Simulation summary

Q: What does PBEsol + SOC + Landauer transport give for the W-W contact between bcc (110) faces with interfacial O at 28.2 at/nm² (written bottom/top, parallel close-packed rows) (remark: the same calculation in r2SCAN missed its lab check on sharp joins of pure metals; an idealized interface; a lower structure may exist)?
A: The area-specific resistance is 100 fΩ m², the ⟨R⟩, average electron reflection probability is 98.7 % and the ballistic Landauer conductance per unit area is 0.009836 ×10¹⁵ S/m².

Task: estimate the LAK + Landauer transport result for 7.9 N atoms/nm² at the interface between CsCl-type IrAl(110) and CsCl-type IrAl(110) (written bottom/top, parallel close-packed rows) (remark: the same calculation in r2SCAN missed its lab check on sharp joins of pure metals; an idealized interface; a lower structure may exist).
Answer: area-specific resistance 8.99 fΩ m², ⟨R⟩, average electron reflection probability 71.7 % and ballistic Landauer conductance per unit area 0.07980 ×10¹⁵ S/m²